Relaxed structures from a DFT study of a Si vacancy near the interface of HfO2/SiO2 on Si(110)

They can include metastable forms and reference structures, such as a clean host or a free molecule. Learned potentials proposed many of the starting structures, and made any amorphous part.

A periodic cell (H4Hf34O130Si121, charge -4), relaxed in r2SCAN:
289
Lattice="10.8885 0 0 0 11.549 0 -0.6497 0.8591 35.8661" pbc="T T T"
Si 2.465 5.871 0.23
Si 6.794 7.993 0.324
Si 2.603 9.892 0.295
Si 6.817 3.987 0.404
Si 8.094 6.009 0.378
Si 1.239 7.929 0.357
Si 7.973 10.07 0.376
Si 2.65 2.174 0.526
Si 1.29 0.263 0.604
Si 6.566 0.414 0.561
Si 8.175 2.09 0.596
Si 1.174 3.982 0.714
Si 4 5.982 2.109
Si 5.385 7.915 2.237
Si 5.433 4.087 2.332
Si 10.776 7.929 2.316
Si 3.967 9.82 2.26
Si 9.389 9.876 2.301
Si 5.265 0.235 2.444
Si 4.002 2.198 2.413
Si 9.414 5.973 2.375
Si 10.813 0.204 2.484
Si 9.499 2.148 2.51
Si 10.806 4.077 2.68
Si 2.642 5.973 4.122
Si 1.242 7.893 4.24
Si 6.718 7.867 4.213
Si 2.601 9.812 4.21
Si 8.032 9.821 4.229
Si 1.292 0.216 4.341
Si 6.737 0.236 4.288
Si 2.595 2.195 4.286
Si 6.754 4.085 4.291
Si 8.129 2.163 4.413
Si 8.161 5.973 4.367
Si 1.276 4.115 4.623
Si 5.304 4.072 6.147
Si 3.942 6.007 6.099
Si 5.32 7.9 6.098
Si 3.976 9.824 6.131
Si 9.392 9.818 6.147
Si 5.319 0.208 6.153
Si 10.715 0.214 6.174
Si 3.959 2.13 6.178
Si 10.741 7.889 6.161
Si 9.616 2.3 6.317
Si 9.621 5.827 6.286
Si 0.641 4.081 7.089
Si 2.363 2.303 7.905
Si 2.379 5.816 7.887
Si 1.256 0.215 8.003
Si 8.04 5.982 8.028
Si 1.261 7.896 8.034
Si 6.635 7.873 8.025
Si 6.657 0.218 8.068
Si 8.046 2.128 8.084
Si 6.673 4.052 8.059
Si 2.588 9.829 8.054
Si 7.98 9.806 8.057
Si -0.077 4.058 9.799
Si 10.686 11.744 9.827
Si 5.201 0.254 9.917
Si 3.762 2.195 9.878
Si 3.788 5.872 9.889
Si 9.425 5.939 9.912
Si 5.179 7.831 9.886
Si -0.15 7.888 9.928
Si 9.423 2.167 9.998
Si 5.263 4.024 9.956
Si 3.917 9.825 9.999
Si 9.362 9.81 9.957
Si 6.648 7.833 11.721
Si 1.115 11.732 11.707
Si 2.34 2.187 11.796
Si 6.809 4.007 11.786
Si 8.069 5.974 11.78
Si 1.231 7.847 11.835
Si 6.615 11.793 11.806
Si 8.098 2.052 11.942
Si 2.508 5.897 11.915
Si 2.498 9.832 11.92
Si 7.96 9.811 11.873
Si 0.952 4.059 11.984
Si 5.34 4.075 13.529
Si 5.116 0.423 13.583
Si 3.788 2.33 13.573
Si 5.34 7.975 13.622
Si -0.15 11.676 13.647
Si -0.109 7.769 13.725
Si 4.067 9.901 13.687
Si 4.017 5.972 13.753
Si 9.266 5.964 13.787
Si 9.435 9.663 13.764
Si 9.23 1.883 14.055
Si 10.463 3.97 14.108
O 1.207 11.768 14.652
H 5.83 0.651 14.845
H 8.308 6.201 14.908
O 6.316 8.309 14.914
O 3.234 2.76 15.115
O 5.575 3.943 15.214
O 0.778 7.832 15.156
O 8.735 9.297 15.237
O 8.26 1.422 15.349
O 3.444 5.459 15.262
O 3.816 9.669 15.323
O 0.251 4.201 15.653
Si 4.039 4.019 15.837
Si 7.256 9.178 15.885
O 6.843 10.739 16.112
Si 1.228 11.507 16.228
O 0.375 10.149 16.461
Si 7.644 0.538 16.572
Si 0.873 8.608 16.553
Si 3.417 9.864 16.846
O 2.678 11.309 16.911
O 0.537 1.172 16.978
Si -0.113 4.469 17.187
O 2.38 8.643 17.155
O 7.176 8.407 17.295
O 3.966 3.913 17.435
O 9.417 5.348 17.365
O 6.592 1.411 17.46
O 8.823 11.606 17.589
O -0.072 7.965 17.672
O 1.077 5.216 18.006
O 4.514 9.85 18.04
O 10.427 3.145 18.054
Si 0.491 1.902 18.393
O 7.055 5.83 18.618
Si 8.643 5.703 18.713
Si 6.524 1.758 19.048
O 1.942 2.287 19.027
Hf 6.843 7.88 19.13
O 8.978 7.279 19.17
Si 10.479 7.95 19.23
O 7.337 3.106 19.359
Hf 3.712 3.592 19.377
Hf 9.136 11.096 19.447
O -0.092 0.962 19.612
O 5.007 1.993 19.598
Si 1.279 5.497 19.611
O 4.748 7.823 19.597
Si 4.199 9.4 19.587
O 7.74 9.565 19.776
O 7.274 0.547 19.885
O 2.855 5.532 19.883
O 0.592 6.937 19.987
O 10.389 9.392 19.964
O 8.991 4.946 20.105
O 2.706 9.726 20.058
O 0.585 4.335 20.498
O 5.043 4.753 20.468
Hf 6.988 4.477 20.741
O 5.22 10.026 20.668
O 6.69 6.673 20.996
Hf 1.646 1.446 21.062
O 3.047 2.887 21.193
Hf 4.448 6.581 21.36
Hf 6.903 10.695 21.502
O 9.026 11.256 21.499
O 3.176 11.938 21.698
Hf 10.097 4.658 21.927
O 3.054 7.936 21.965
O 0.707 11.17 21.985
O 6.365 3.038 22.091
O 9.543 7.382 22.082
Hf 2.47 9.966 22.072
Hf 9.967 9.397 22.2
Hf 4.553 2.02 22.281
O 7.795 9.152 22.517
O 8.07 4.983 22.557
O 5.793 11.916 22.563
O 9.469 2.84 22.655
O 3.368 5.594 22.792
Hf 7.708 7.092 22.779
O 1.048 2.105 22.857
O 0.922 8.762 22.918
O 0.516 5.528 23.021
O 5.581 7.402 23.074
Hf 10.166 0.848 23.225
Hf 1.777 6.984 23.435
Hf 7.593 2.877 23.728
O 3.751 9.992 23.719
O 3.646 3.059 23.85
O 9.76 10.456 23.869
O 8.279 0.977 23.958
O 5.922 4.766 24.462
Hf 4.866 11.672 24.488
Hf 3.963 4.932 24.578
Hf 4.918 8.519 24.59
O 6.31 10.088 24.588
O 5.989 1.909 24.701
Hf 1.88 2.345 24.773
O 8.308 6.761 24.75
O 3.309 7.155 24.828
O 0.159 1.137 25.032
O 3.065 0.798 25.311
O 1.996 4.351 25.339
O 0.645 6.855 25.373
Hf 8.251 10.584 25.375
O 7.9 3.535 25.631
Hf 7.119 5.466 25.997
O 5.84 7.119 26.011
O 9.698 9.269 26.027
Hf 9.757 7.386 26.111
O 8.843 12.046 26.516
O 4.481 9.286 26.581
O 5.243 11.882 26.614
Hf 6.345 2.362 26.68
O 3.834 5.481 26.698
Hf 1.682 5.726 26.837
O 1.545 2.083 26.922
O 7.347 9.864 27.056
Hf -0.15 12.092 27.064
O 4.327 2.618 27.194
O 8.544 6.182 27.334
Hf 3.216 0.829 27.409
O 6.17 4.309 27.378
O 1.702 10.862 27.408
Hf 4.431 7.397 27.456
O 0.088 4.688 27.592
O 2.42 7.614 27.623
Hf 5.699 10.258 27.873
O -0.14 7.427 27.985
Hf 1.086 9.072 28.282
Hf 4.357 4.235 28.428
O 6.799 1.741 28.482
O -0.47 1.775 28.517
O 2.412 4.592 28.512
O 10.345 10.463 28.5
Hf 0.997 3.066 28.73
O 5.338 8.559 28.937
Hf 9.733 5.72 28.977
O 4.885 6.11 29.032
O 4.279 11.48 29.011
O 2.594 1.862 29.295
O 8.008 11.366 29.612
O 8.212 4.686 29.749
Si 9.453 10.682 29.841
Si 7.288 1.235 29.922
O 0.156 4.401 30.141
O 1.68 8.986 30.105
O 4.651 3.342 30.329
O 9.102 9.239 30.384
Hf 4.084 1.178 30.587
O 8.323 2.247 30.619
O 9.72 6.81 30.639
Hf 5.335 7.264 30.634
O 6.018 0.978 30.882
O -0.528 11.516 30.878
Si 8.15 3.791 31.084
O 7.194 7.557 31.096
Si 8.755 7.937 31.248
O 3.958 8.434 31.366
Si 2.364 8.505 31.512
O 0.405 2.348 31.587
Si 0.035 3.935 31.705
Si 5.168 4.086 31.732
O 4.807 5.636 31.709
O 6.768 3.942 31.895
O 1.79 7.05 31.928
Si -0.235 0.937 32.121
O 9.374 4.121 32.121
O 3.304 11.778 32.115
O 1.11 4.66 32.662
O 1.98 9.531 32.687
O 4.428 3.147 32.847
O 9.004 8.344 32.792
O 9.299 1.186 32.957
Si 2.283 11.052 33.147
O 0.873 11.824 33.066
Si 1.294 6.195 33.206
O -0.187 6.605 33.662
Si 9.617 7.694 34.125
Si 4.401 3.105 34.49
O 2.279 6.401 34.486
Si 9.036 1.2 34.553
O 2.759 10.987 34.698
O 8.472 6.916 34.946
O 8.258 11.372 34.928
O 5.102 1.739 35.026
O 8.235 2.542 34.992
O 2.855 3.116 34.958
O 5.182 4.451 34.972
O -0.539 8.847 34.988
H 5.264 8.789 34.979
O -0.401 1.281 35.214
H -0.482 4.684 35.483

A periodic cell (H4Hf34O130Si121, charge -3, net moment 1 μB), relaxed in r2SCAN:
289
Lattice="10.8885 0 0 0 11.549 0 -0.6497 0.8591 35.8661" pbc="T T T"
Si 2.401 5.874 0.194
Si 8.001 6.032 0.277
Si 1.171 7.926 0.343
Si 6.696 8.004 0.291
Si 2.552 9.872 0.285
Si 6.743 3.986 0.363
Si 7.882 10.067 0.389
Si 2.569 2.154 0.5
Si 1.225 0.235 0.593
Si 6.47 0.42 0.566
Si 8.095 2.08 0.56
Si 1.102 3.961 0.556
Si 3.937 5.986 2.091
Si 5.34 4.082 2.292
Si 9.307 5.989 2.267
Si 5.359 7.894 2.252
Si 10.717 7.92 2.306
Si 3.91 9.803 2.258
Si 9.331 9.867 2.296
Si 5.13 0.253 2.443
Si 10.754 0.2 2.477
Si 9.421 2.131 2.46
Si 3.845 2.241 2.456
Si 10.687 4.094 2.455
Si 2.576 6.013 4.098
Si 6.633 0.165 4.248
Si 6.693 4.066 4.221
Si 6.747 7.772 4.213
Si 1.204 7.93 4.231
Si 2.56 9.843 4.211
Si 8.001 9.768 4.244
Si 1.231 0.253 4.342
Si 7.975 2.089 4.31
Si 2.39 2.318 4.355
Si 8.231 5.849 4.355
Si 0.972 4.319 4.46
Si 5.254 0.219 6.144
Si 5.302 4.069 6.13
Si 3.916 5.981 6.087
Si 10.749 7.644 6.148
Si 5.332 7.859 6.088
Si 9.425 9.711 6.138
Si 3.967 9.803 6.118
Si 10.653 0.247 6.156
Si 3.89 2.183 6.161
Si 9.416 2.349 6.165
Si 10.049 5.187 6.152
Si 8.239 5.782 7.877
Si 6.769 7.74 7.942
Si 1.222 0.237 7.983
Si 8.02 2.085 8.049
Si 2.44 2.266 8.012
Si 0.993 4.228 7.968
Si 1.261 7.919 8.027
Si 7.999 9.748 8.023
Si 2.589 9.849 8.037
Si 6.65 11.716 8.04
Si 6.678 4.017 8.054
Si 2.581 5.966 8.07
Si -0.176 11.725 9.841
Si 3.845 2.164 9.947
Si 9.43 5.96 9.893
Si 5.343 7.828 9.867
Si -0.12 7.891 9.934
Si 9.374 9.799 9.945
Si 5.255 11.762 9.928
Si 9.425 2.128 9.97
Si 5.326 4.01 9.985
Si 3.954 5.92 10.005
Si 3.969 9.79 9.964
Si -0.113 4.07 10.055
Si 6.726 7.86 11.748
Si 1.163 11.704 11.71
Si 2.401 2.15 11.839
Si 6.864 4.001 11.806
Si 8.106 5.977 11.783
Si 1.264 7.843 11.847
Si 6.667 11.777 11.818
Si 8.14 2.044 11.947
Si 2.562 9.806 11.909
Si 8.037 9.82 11.902
Si 2.578 5.921 11.967
Si 1.061 4.046 12.12
Si 5.392 4.072 13.546
Si 5.172 0.41 13.598
Si 3.851 2.317 13.605
Si 5.401 7.981 13.64
Si 4.113 9.893 13.698
Si -0.084 11.67 13.665
Si 4.084 5.981 13.793
Si 9.315 5.966 13.787
Si -0.059 7.768 13.751
Si 9.5 9.669 13.797
Si 9.28 1.87 14.062
Si 10.498 3.969 14.145
O 1.27 11.789 14.665
H 5.896 0.626 14.854
H 8.339 6.191 14.893
O 6.376 8.325 14.926
O 3.291 2.76 15.138
O 5.634 3.937 15.229
O 0.83 7.816 15.178
O 3.51 5.462 15.294
O 8.789 9.309 15.262
O 3.849 9.665 15.33
O 8.306 1.422 15.354
O 0.286 4.199 15.675
Si 4.101 4.017 15.86
Si 7.308 9.19 15.909
O 6.892 10.749 16.133
Si 1.283 11.511 16.241
O 0.432 10.148 16.45
Si 7.688 0.551 16.591
Si 0.922 8.607 16.57
Si 3.463 9.864 16.859
O 2.731 11.312 16.924
O 0.581 1.167 16.996
Si -0.088 4.469 17.21
O 2.427 8.643 17.174
O 7.217 8.415 17.314
O 9.442 5.349 17.374
O 6.631 1.425 17.473
O 4.025 3.911 17.454
O 8.868 11.623 17.606
O -0.031 7.978 17.689
O 1.101 5.217 18.023
O 10.454 3.14 18.064
O 4.559 9.851 18.053
Si 0.525 1.902 18.409
O 7.08 5.842 18.631
Si 8.669 5.716 18.722
O 1.973 2.294 19.044
Si 6.555 1.771 19.064
Hf 6.868 7.893 19.15
O 9.007 7.291 19.175
Si 10.509 7.957 19.246
O 7.367 3.119 19.371
Hf 3.736 3.606 19.389
Hf 9.168 11.103 19.464
O -0.058 0.966 19.63
O 5.04 2.007 19.628
Si 1.301 5.497 19.629
O 4.771 7.833 19.616
Si 4.23 9.412 19.602
O 7.771 9.575 19.799
O 7.304 0.558 19.898
O 2.878 5.535 19.895
O 0.613 6.936 20.005
O 10.42 9.401 19.978
O 9.018 4.96 20.113
O 2.741 9.753 20.073
O 0.611 4.329 20.509
O 5.065 4.763 20.487
Hf 7.012 4.494 20.748
O 5.256 10.037 20.679
O 6.715 6.687 21.004
Hf 1.666 1.456 21.087
O 3.08 2.896 21.206
Hf 4.468 6.593 21.379
Hf 6.931 10.712 21.518
O 9.052 11.268 21.512
O 3.199 11.958 21.741
Hf 10.116 4.653 21.933
O 3.073 7.946 21.976
O 0.733 11.186 21.997
O 6.383 3.042 22.094
O 9.56 7.404 22.093
Hf 2.492 9.975 22.091
Hf 9.99 9.408 22.217
Hf 4.58 2.037 22.28
O 7.81 9.172 22.543
O 8.087 4.991 22.563
O 5.796 11.918 22.582
O 9.475 2.845 22.662
O 3.38 5.598 22.803
Hf 7.728 7.107 22.788
O 1.051 2.131 22.862
O 0.943 8.776 22.93
O 0.526 5.534 23.024
O 5.599 7.409 23.083
Hf 10.173 0.858 23.233
Hf 1.784 6.99 23.444
Hf 7.609 2.89 23.736
O 3.77 10.004 23.734
O 3.653 3.044 23.856
O 9.78 10.467 23.884
O 8.282 0.984 23.954
O 5.924 4.764 24.465
Hf 4.904 11.677 24.514
Hf 3.965 4.93 24.589
Hf 4.92 8.516 24.601
O 6.309 10.101 24.609
O 5.995 1.916 24.702
Hf 1.88 2.357 24.789
O 8.312 6.767 24.755
O 3.319 7.163 24.83
O 0.163 1.152 25.036
O 3.083 0.805 25.297
O 2.001 4.356 25.346
O 0.654 6.857 25.369
Hf 8.263 10.577 25.389
O 7.905 3.539 25.639
Hf 7.12 5.474 26.002
O 5.841 7.122 26.017
O 9.715 9.266 26.036
Hf 9.767 7.383 26.116
O 8.844 12.046 26.517
O 4.495 9.293 26.593
O 5.264 11.884 26.62
Hf 6.349 2.375 26.687
O 3.829 5.49 26.701
O 1.551 2.084 26.921
Hf 1.679 5.738 26.853
O 7.356 9.851 27.06
Hf -0.145 12.096 27.068
O 4.325 2.624 27.18
O 8.546 6.182 27.336
Hf 3.221 0.83 27.409
O 6.165 4.321 27.376
O 1.702 10.87 27.402
Hf 4.434 7.402 27.468
O 0.087 4.682 27.593
O 2.426 7.625 27.625
Hf 5.717 10.255 27.895
O -0.121 7.407 27.977
Hf 1.079 9.079 28.273
Hf 4.353 4.234 28.428
O -0.47 1.776 28.519
O 6.776 1.78 28.498
O 2.409 4.597 28.518
O 10.339 10.47 28.493
Hf 0.993 3.07 28.731
O 5.348 8.556 28.949
Hf 9.723 5.709 28.983
O 4.876 6.109 29.038
O 4.279 11.483 29.008
O 2.59 1.858 29.289
O 7.978 11.383 29.573
O 8.194 4.688 29.756
Si 9.414 10.677 29.816
Si 7.266 1.247 29.928
O 0.135 4.382 30.148
O 1.665 9.003 30.095
O 4.638 3.337 30.319
O 9.013 9.224 30.299
Hf 4.067 1.174 30.596
O 8.305 2.249 30.63
O 9.711 6.822 30.624
Hf 5.315 7.252 30.65
O 6.001 0.973 30.89
O 10.307 11.488 30.884
Si 8.123 3.794 31.093
O 7.175 7.519 31.118
Si 8.728 7.944 31.218
O 3.937 8.436 31.36
Si 2.343 8.506 31.5
O 0.358 2.332 31.612
Si 0.004 3.922 31.715
Si 5.137 4.076 31.73
O 4.768 5.625 31.715
O 6.737 3.938 31.899
O 1.764 7.045 31.891
Si -0.287 0.914 32.125
O 9.344 4.127 32.13
O 3.262 11.772 32.111
O 1.074 4.667 32.664
O 9.009 8.409 32.739
O 1.951 9.517 32.684
O 4.379 3.116 32.82
O 9.24 1.15 32.953
Si 2.243 11.041 33.144
O 0.825 11.802 33.069
Si 1.256 6.212 33.178
O -0.221 6.645 33.628
Si 9.565 7.722 34.08
Si 8.949 1.172 34.543
Si 4.345 3.074 34.464
O 2.245 6.436 34.456
O 2.715 10.978 34.697
O 8.382 6.937 34.844
O 5.119 4.428 34.931
O 8.137 11.367 34.923
O 5.043 1.709 35.001
O 8.158 2.526 34.963
O 2.808 3.08 34.955
O -0.621 8.856 34.992
H 5.119 8.864 34.981
O -0.497 1.221 35.228
H -0.475 4.662 35.263

A periodic cell (H4Hf34O130Si121, charge -2), relaxed in r2SCAN:
289
Lattice="10.8885 0 0 0 11.549 0 -0.6497 0.8591 35.8661" pbc="T T T"
Si 2.413 5.86 0.198
Si 6.753 3.966 0.348
Si 8.01 6.014 0.27
Si 1.181 7.909 0.345
Si 6.705 7.987 0.288
Si 2.563 9.852 0.296
Si 7.895 10.047 0.383
Si 2.58 2.137 0.49
Si 1.237 0.219 0.591
Si 6.485 0.397 0.564
Si 8.106 2.061 0.55
Si 1.114 3.946 0.55
Si 3.948 5.975 2.09
Si 5.348 4.069 2.279
Si 9.313 5.975 2.262
Si 5.37 7.881 2.253
Si 10.72 7.909 2.302
Si 3.922 9.79 2.265
Si 9.338 9.856 2.292
Si 5.14 0.241 2.438
Si 3.855 2.228 2.446
Si 10.696 4.082 2.449
Si 10.759 0.19 2.472
Si 9.427 2.121 2.455
Si 2.579 6.006 4.094
Si 6.637 0.159 4.247
Si 6.693 4.058 4.213
Si 6.753 7.765 4.218
Si 1.206 7.922 4.228
Si 2.56 9.837 4.212
Si 8.004 9.762 4.241
Si 1.233 0.248 4.34
Si 7.977 2.083 4.305
Si 2.396 2.312 4.343
Si 8.235 5.836 4.351
Si 0.98 4.31 4.454
Si 5.251 0.219 6.14
Si 5.299 4.069 6.122
Si 10.046 5.175 6.149
Si 3.915 5.982 6.083
Si 10.745 7.641 6.145
Si 5.329 7.859 6.089
Si 9.424 9.712 6.136
Si 3.965 9.803 6.12
Si 10.651 0.251 6.153
Si 3.888 2.183 6.155
Si 9.41 2.355 6.165
Si 8.229 5.793 7.874
Si 6.76 7.748 7.949
Si 1.216 0.244 7.982
Si 8.011 2.092 8.05
Si 2.43 2.274 8.002
Si 6.67 4.026 8.049
Si 0.985 4.238 7.965
Si 1.254 7.926 8.024
Si 7.992 9.754 8.02
Si 2.582 9.856 8.038
Si 6.644 11.722 8.036
Si 2.574 5.974 8.065
Si 10.703 11.735 9.841
Si 3.832 2.177 9.94
Si 9.417 5.976 9.891
Si 5.328 7.843 9.874
Si -0.128 7.903 9.931
Si 9.367 9.809 9.941
Si 5.242 11.773 9.92
Si 9.417 2.138 9.973
Si 5.311 4.023 9.975
Si 3.94 5.933 10.005
Si 3.954 9.804 9.97
Si -0.128 4.084 10.05
Si 1.144 11.722 11.718
Si 2.383 2.166 11.832
Si 6.855 4.018 11.789
Si 8.09 5.998 11.779
Si 6.707 7.879 11.76
Si 6.656 11.79 11.806
Si 8.124 2.058 11.95
Si 1.25 7.863 11.851
Si 2.549 9.827 11.923
Si 8.027 9.835 11.898
Si 2.56 5.937 11.965
Si 1.044 4.061 12.115
Si 5.383 4.09 13.524
Si 5.168 0.431 13.586
Si 3.841 2.332 13.588
Si 5.382 8.001 13.658
Si 4.101 9.92 13.717
Si -0.115 11.698 13.671
Si 4.072 5.998 13.784
Si 9.298 5.987 13.785
Si -0.074 7.789 13.754
Si 9.481 9.691 13.798
Si 9.241 1.892 14.08
Si 10.473 3.986 14.132
O 1.242 11.821 14.677
H 5.899 0.679 14.834
H 8.323 6.209 14.895
O 6.343 8.327 14.968
O 3.291 2.766 15.136
O 5.638 3.949 15.212
O 0.823 7.833 15.184
O 3.505 5.474 15.294
O 8.755 9.353 15.268
O 8.266 1.465 15.397
O 3.841 9.731 15.362
O 0.263 4.219 15.673
Si 4.106 4.027 15.826
Si 7.278 9.226 15.91
O 6.841 10.778 16.145
Si 1.241 11.536 16.247
O 0.403 10.166 16.456
Si 7.618 0.586 16.606
Si 0.911 8.632 16.568
Si 3.436 9.917 16.884
O 0.501 1.172 17.005
O 2.679 11.354 16.962
Si -0.122 4.501 17.194
O 2.41 8.684 17.195
O 7.209 8.483 17.345
O 4.044 3.925 17.433
O 9.417 5.397 17.369
O 6.539 1.424 17.522
O -0.045 8.001 17.691
O 8.783 11.663 17.651
O 1.071 5.246 18.018
O 10.413 3.182 18.066
O 4.525 9.919 18.095
Si 0.474 1.936 18.398
Si 8.649 5.76 18.715
O 7.056 5.88 18.655
O 1.935 2.322 19.015
Si 6.516 1.806 19.099
O 8.98 7.336 19.181
Hf 6.854 7.943 19.158
Si 10.485 8.003 19.239
Hf 3.648 3.716 19.331
O 7.313 3.168 19.352
Hf 9.125 11.141 19.488
O -0.103 1.016 19.645
Si 1.253 5.547 19.617
Si 4.219 9.483 19.643
O 5.006 2.062 19.748
O 4.772 7.907 19.666
O 2.841 5.587 19.862
O 7.71 9.628 19.882
O 7.258 0.619 19.974
O 0.581 6.983 20.012
O 10.38 9.445 19.976
O 9.001 4.994 20.104
O 2.724 9.797 20.124
O 0.586 4.369 20.502
O 5.021 4.778 20.501
Hf 6.997 4.558 20.727
O 5.216 10.132 20.741
O 6.693 6.721 21.021
Hf 1.61 1.481 21.07
O 2.997 2.966 21.144
Hf 4.482 6.636 21.405
O 9.033 11.299 21.538
Hf 6.905 10.766 21.591
O 3.175 12.035 21.778
Hf 10.095 4.673 21.932
Hf 4.589 2.11 21.976
O 3.083 7.966 22.017
O 0.723 11.207 21.995
O 6.389 3.064 22.064
O 9.541 7.447 22.1
Hf 2.487 10.003 22.131
Hf 9.987 9.436 22.227
O 8.07 5.027 22.544
O 7.788 9.216 22.595
O 5.656 12.01 22.627
O 9.449 2.881 22.686
O 1.018 2.166 22.837
O 3.398 5.58 22.804
Hf 7.723 7.133 22.812
O 0.942 8.789 22.944
O 0.518 5.557 23.007
O 5.597 7.415 23.107
Hf 10.139 0.882 23.229
Hf 1.782 6.99 23.455
O 3.753 2.89 23.731
Hf 7.581 2.922 23.748
O 3.783 10.029 23.755
O 8.237 0.989 23.899
O 9.789 10.493 23.893
O 5.97 4.695 24.448
Hf 4.004 4.833 24.539
Hf 4.873 8.502 24.625
O 6.285 10.134 24.631
Hf 4.972 11.687 24.581
O 6.047 1.887 24.79
Hf 1.905 2.293 24.754
O 8.326 6.746 24.756
O 3.323 7.141 24.838
O 0.185 1.144 25.015
O 3.13 0.769 25.268
O 2.07 4.277 25.277
O 0.68 6.813 25.367
Hf 8.277 10.546 25.408
O 7.952 3.533 25.648
Hf 7.143 5.462 26.015
O 5.856 7.095 26.004
O 9.719 9.228 26.008
Hf 9.794 7.346 26.126
O 8.869 12.033 26.491
O 4.507 9.252 26.611
O 5.281 11.822 26.645
Hf 6.432 2.359 26.739
O 3.879 5.426 26.652
Hf 1.738 5.679 26.815
O 1.591 2.049 26.896
O 7.366 9.822 27.063
Hf -0.108 12.072 27.058
O 4.387 2.579 27.178
O 8.572 6.146 27.331
Hf 3.254 0.8 27.427
O 6.216 4.293 27.399
O 1.733 10.844 27.387
Hf 4.452 7.349 27.47
O 0.135 4.667 27.572
O 2.44 7.554 27.615
Hf 5.736 10.209 27.936
O -0.128 7.414 27.985
Hf 1.105 9.046 28.275
Hf 4.39 4.183 28.433
O 6.795 1.707 28.534
O -0.443 1.761 28.488
O 2.45 4.554 28.481
O 10.369 10.456 28.475
Hf 1.026 3.045 28.727
O 5.366 8.502 28.945
Hf 9.758 5.675 28.991
O 4.887 6.064 29.034
O 4.298 11.447 29.022
O 2.624 1.83 29.271
O 7.995 11.313 29.597
O 8.241 4.623 29.731
Si 9.452 10.635 29.814
Si 7.29 1.18 29.966
O 0.181 4.354 30.135
O 1.706 8.97 30.084
O 4.67 3.297 30.315
O 9.097 9.164 30.271
Hf 4.094 1.145 30.621
O 8.335 2.194 30.635
O 9.729 6.764 30.633
Hf 5.338 7.205 30.66
O 6.022 0.915 30.922
O -0.552 11.465 30.872
Si 8.158 3.745 31.083
O 7.204 7.501 31.084
Si 8.76 7.909 31.214
O 3.967 8.4 31.354
Si 2.372 8.473 31.502
O 0.39 2.3 31.589
Si 0.041 3.892 31.71
Si 5.168 4.033 31.734
O 4.797 5.581 31.713
O 6.77 3.901 31.879
O 1.786 7.015 31.883
Si -0.263 0.888 32.122
O 9.379 4.091 32.11
O 3.282 11.741 32.115
O 1.103 4.642 32.656
O 9.025 8.386 32.729
O 1.977 9.49 32.675
O 4.405 3.065 32.807
O 9.264 1.127 32.945
O 0.848 11.774 33.06
Si 1.272 6.191 33.179
Si 2.262 11.01 33.154
O -0.213 6.619 33.604
Si 9.581 7.7 34.076
Si 8.966 1.149 34.54
Si 4.358 3.042 34.461
O 2.256 6.425 34.453
O 2.73 10.949 34.702
O 8.393 6.921 34.834
O 2.818 3.058 34.938
O 5.136 4.4 34.907
O 8.151 11.344 34.912
O 5.053 1.678 34.995
O 8.176 2.504 34.953
O -0.597 8.835 34.976
H 5.126 8.849 34.979
O -0.476 1.194 35.215
H -0.461 4.652 35.254
